Calculations on rhombohedral SmNaS2 in R-3m with HSEsol (remark: 4f moments left out) yield a net moment of 0.0 μB/atom.
Calculations on Ca3Ag6In5 in Immm with r2SCAN yield a net moment of 0.0 μB/atom.
Calculations on trigonal Bi3Ba2KO9 in P-3m1 with r2SCAN yield a net moment of 0.0 μB/atom.
Calculations on cubic Cr4MgSe8 in F-43m with r2SCAN yield a net moment of 0.8 μB/atom.
Calculations on monoclinic SnAlGaTe in Cc with r²SCAN+rVV10 yield a net moment of 0.0 μB/atom.
With r2SCAN, we obtain for stannite SnBeCu2S4 a net moment of 0.0 μB/atom.
Calculations on P4O8 in C2/c with HSE06+D3 yield a net moment of 0.0 μB/atom.
Calculations on Zn2Ge3O8 in C2/m with r2SCAN yield a net moment of 0.0 μB/atom.